DFT results

crystal & symmetry & system & functional & result \\
\hline
TiWNi2Zn2 & P-3m1 & - & r2SCAN+rVV10 & ρλ along the c-axis 12.55 10⁻¹⁶ Ω m² \\
RuNi & P3m1 & - & DFT-PBEsol & ρλ along the c-axis 8.708 10⁻¹⁶ Ω m² \\
CaAuB & P-6m2 & at the lattice parameters of CaIrB & N12 & ρλ along the c-axis 29.47 10⁻¹⁶ Ω m² \\
HfZrLiAg & P4mm & - & DFT-r2SCAN & ρλ along the c-axis 24.08 10⁻¹⁶ Ω m² \\
BaZnGa2Ge & I-4m2 & - & DFT-r2SCAN & ρλ along the c-axis 42.35 10⁻¹⁶ Ω m² \\
TaTi2Mo3 & P4/mmm & - & DFT-PBEsol & ρλ along the c-axis 5.353 10⁻¹⁶ Ω m² \\
SrMgZn3 & I-4m2 & - & DFT-r2SCAN & ρλ along the c-axis 12.51 10⁻¹⁶ Ω m² \\
HfPdNi2Ge2 & P4mm & - & DFT-PBEsol & ρλ along the c-axis 15.73 10⁻¹⁶ Ω m²; ν (Hill average) 0.406; longitudinal wave speed c_L in a polycrystal 4.449 km/s; v_t (polycrystal) 1.769 km/s; elastic Debye temperature θ_D 245.4 K \\
SrTa2Si2C & P4/mmm & at the lattice parameters of SrMo2Si2C & DFT-PBEsol & ρλ along the c-axis 38.48 10⁻¹⁶ Ω m² \\
BaCaIrGa & R3m & - & DFT-r2SCAN & ρλ along the c-axis 38.75 10⁻¹⁶ Ω m² \\
LaPt2Zn2 & P4/mmm & - & DFT-r2SCAN & ρλ along the c-axis 23.98 10⁻¹⁶ Ω m² \\
SrPdGa & P-6m2 & - & DFT-r2SCAN & ρλ along the c-axis 17.24 10⁻¹⁶ Ω m² \\